Simulation summary

formula & space group & method & result \\
\hline
trigonal ScTiSnN & P-3m1, No. 164 & r²SCAN & E$_{f}$ -1.3 eV/atom \\
trigonal Ba$_{6}$NiAu & P-31c, No. 163 & vdW-DF2 & calculated electronic band gap 0.0 eV \\